{"formula": "rhombohedral SnBi2HfO6", "sg": "R3", "xc": "PBEsol", "bulk modulus [GPa]": 76}
{"formula": "trigonal CsLuZnF6", "sg": "P312", "xc": "optB88-vdW", "volume [Å³/atom]": 19.1}
{"formula": "monoclinic YSc2InN4", "sg": "P2/m", "xc": "PBEsol", "hole mass (harmonic mean over directions) [m_e]": 0.397, "shear modulus (Hill average) [GPa]": 125.2, "Young's modulus (Hill average) [GPa]": 308.1, "Poisson's ratio (Hill average)": 0.230, "longitudinal speed of sound in a polycrystal [km/s]": 7.785}
{"formula": "tetragonal ScPd4ZnGa2", "sg": "P4/mmm", "case": "P4/mmm ordering, 100% unlike pairs", "xc": "PBEsol", "density of states within about 0.4 eV of the Fermi level [states/eV per atom]": 0.469}